* InGa5PAs5 (P2), O_As (site 3 of 3), site fraction 1/10: BEEF-vdW (remark: doubtful: it includes the strain energy of another functional's geometry) energy of substitution -0.74 eV
* rhombohedral antimony (R-3m), Fe_Sb, site fraction 1/32: DFT-r2SCAN energy of substitution 2.54 eV
* LiMnO2 (lithium manganese(III) oxide) (Fddd), Pb_Li, site fraction 1/8: r2SCAN+rVV10 energy of substitution 5.16 eV
* LiH2OCl (Pmma), S substituting for Cl, 1 in 8: DFT-HSE06 energy of substitution 3.14 eV
* HfNi2Si2 (I4/mmm), Cd_Hf, site fraction 1/5: OFR2 (remark: doubtful: it includes the strain energy of another functional's geometry) energy of substitution 3.50 eV
* Hg3Zn4S7 (I-4m2), Cl_S (site 2 of 4), site fraction 1/14: DFT (LDA) (remark: doubtful: it includes the strain energy of another functional's geometry) energy of substitution 0.66 eV
* thortveitite-type scandium disilicate, As_Sc, site fraction 1/8: MS0 (remark: doubtful: it includes the strain energy of another functional's geometry) energy of substitution 7.84 eV
* monoclinic indium vanadate (C2/m), Ta_V (site 1 of 2), site fraction 1/4: DFT-HSE06 energy of substitution -1.20 eV
* VIr3 (Pm-3m), Ti substituting for V, 1 in 8: OFR2 (remark: doubtful: it includes the strain energy of another functional's geometry) energy of substitution -1.12 eV
* PdAuSn4 (P4/mmm), Sb_Sn, site fraction 1/16: DFT-HSE06 (remark: doubtful: it includes the strain energy of another functional's geometry) energy of substitution 0.25 eV
* MgLa2GeO6 (R-3), Ba_La, site fraction 1/6: DFT-HSE06 energy of substitution 4.97 eV
* high-temperature Ru2Ge3, Tc_Ru (site 1 of 3), site fraction 1/16: PET-OMat-S (machine-learned potential) energy of substitution 0.42 eV
* ZnO (zinc oxide) (P3m1), Cd_Zn (site 4 of 5), site fraction 1/15: r2SCAN+D3(BJ)-ATM energy of substitution 1.11 eV
* Ru3PtGa4 (R-3m), Si_Ga (14-fold site), site fraction 1/16: DFT-HSE06 energy of substitution -0.65 eV
* CaSc4Se5 (C2/m), Y_Sc (site 1 of 2), site fraction 1/12: DFT-HSE06 energy of substitution -0.38 eV
* MnCo3Al2 (P4/mmm), Ge_Al, site fraction 1/8: DFT-r2SCAN energy of substitution 0.60 eV
* AgAlS2 (silver aluminum sulfide) (P3m1), Sn_S (4-fold site), site fraction 1/18: optPBE-vdW (remark: doubtful) energy of substitution 4.00 eV
* 6R-tantalum diselenide, P_Se (site 1 of 4), site fraction 1/16: PET-OMat-S (machine-learned potential) (remark: doubtful: it includes the strain energy of another functional's geometry) energy of substitution 0.88 eV
* Ga2AlPSb2 (Cm), Ge_Sb, site fraction 1/10: DFT-HSE06 (remark: doubtful: it includes the strain energy of another functional's geometry) energy of substitution 1.02 eV
* YAlO3 (Pnma), As substituting for Al, 1 in 8: DFT-PBEsol energy of substitution 6.93 eV
* Zr3O (R-3c), B substituting for O, 1 in 8: MACE-MPA-0 (machine-learned potential) energy of substitution 4.99 eV
* FeSi-type PdAl, Au_Pd, site fraction 1/16: AM05 (remark: doubtful: it includes the strain energy of another functional's geometry) energy of substitution 0.62 eV
* Mg2PdGa3 (P63/mmc), Al_Ga, site fraction 1/18: DFT-PBEsol energy of substitution -0.08 eV
* A15 Ta3Au (Pm-3n), Y substituting for Au, 1 in 8: DFT-HSE06 energy of substitution 2.28 eV
* Fe4GaAl3 (Pmmm), Os_Fe (next to 8 Al), site fraction 1/16: DFT-r2SCAN (remark: doubtful: it includes the strain energy of another functional's geometry) energy of substitution -0.84 eV
* auricupride (AuCu3), Ag_Cu, site fraction 1/24: BEEF-vdW energy of substitution 0.28 eV
* Sc3Te4 (Cmmm), Zr_Sc (site 1 of 2), site fraction 1/12: DFT-HSE06 energy of substitution 1.14 eV
* Cu2GeS3 (copper germanium sulfide) (Imm2), Si_Ge, site fraction 1/5: DFT-r2SCAN energy of substitution -0.80 eV
* Ca2In8Ga (Cmmm), Sn_In (site 3 of 3), site fraction 1/24: r2SCAN+D3(BJ)-ATM energy of substitution 0.18 eV
* Ta3Sn (Pm-3n), Si substituting for Sn, 1 in 8: DFT-HSE06 energy of substitution -0.78 eV
* Ru2CoAl3 (P-3m1), Ni_Ru, site fraction 1/12: MACE-MPA-0 (machine-learned potential) energy of substitution -0.05 eV
* YScPt4Al2 (P-6m2), Ge_Al, site fraction 1/8: AM05 (remark: doubtful: it includes the strain energy of another functional's geometry) energy of substitution 0.65 eV